DFT results

r²SCAN run on MgAl3 [R-3m], (0001) surface finished: surface energy = 0.8 J/m²
r²SCAN run on orthorhombic ZnGa4ON4 [Imm2], temperature: 300 finished: lattice thermal conductivity in its best direction at 300 K by the Boltzmann equation in r2SCAN = 46.60 W/(m K), mean lattice thermal conductivity with one isotope of each element at 300 K by the Boltzmann equation in r2SCAN = 39.71 W/(m K), share of the heat-carrying phonons' scattering that is by four-phonon collisions at 300 K by the Boltzmann equation in r2SCAN = 9.1 %, free path beyond which half of the heat is carried at 300 K by the Boltzmann equation in r2SCAN = 95.7 nm, lattice thermal conductivity along a at 300 K by the Boltzmann equation in r2SCAN = 46.60 W/(m K), lattice thermal conductivity along b at 300 K by the Boltzmann equation in r2SCAN = 43.45 W/(m K)